Within DFT-r2SCAN, a lithium-for-gold substitution in Sc-Co-Au compound Sc5Co2Au (Fmmm) (1 out of 4) is found to have a DOS near EF (about ±0.4 eV) of 0.958 states/eV per atom.